Simulation summary

According to r²SCAN, BaCa₂ZnS₄ (barium calcium zinc sulfide) (Cmcm) has a ΔE_f of -2.06 eV/atom.

According to r²SCAN, Na₃LiMo₂O₈·6H₂O (R3c) has a ΔE_f of -1.58 eV/atom.

According to r2SCAN+rVV10, AsIF₃ (Pc) has a ΔE_f of -1.79 eV/atom.

According to r²SCAN, MgNi₂Zn₃ intermetallic (P6/mmm) has a ΔE_f of -0.21 eV/atom.

At the r2SCAN+rVV10 level, LaGaSe2 (C2) shows a ΔE_f of -1.59 eV/atom.

At the r2SCAN+U level, Na₂MgMnO₄ (sodium magnesium manganese oxide) (P2/m) shows a ΔE_f of -2.21 eV/atom.

At the r²SCAN level, LiCoC₄O₄ (P-43m) shows a ΔE_f of -0.85 eV/atom.

At the r²SCAN level, Ag₂MgAsS₄ (I-4) shows a ΔE_f of -0.41 eV/atom.

At the r²SCAN level, LaNiCuGa₂ intermetallic (P4/nmm) shows a ΔE_f of -0.52 eV/atom.

At the r²SCAN level, Y3Mg3CuGaAl (P-6) shows a ΔE_f of -0.41 eV/atom.

At the r²SCAN level, ScAgSn intermetallic (P6₃mc) shows a ΔE_f of -0.50 eV/atom.

According to r²SCAN, SrCaMgGa intermetallic (F-43m) has a ΔE_f of -0.23 eV/atom.

At the r²SCAN level, Fr₂Cd₂O₃ (francium cadmium oxide) (C2/m) shows a ΔE_f of -1.18 eV/atom.

At the r²SCAN level, Zr₂CoCuZn intermetallic (P2₁/m) shows a ΔE_f of -0.21 eV/atom.

At the r²SCAN level, SrMg2Ga6 (Immm) shows a ΔE_f of -0.30 eV/atom.

According to r²SCAN, Y₃Ru₂Ga₄ intermetallic (C2/m) has a ΔE_f of -0.62 eV/atom.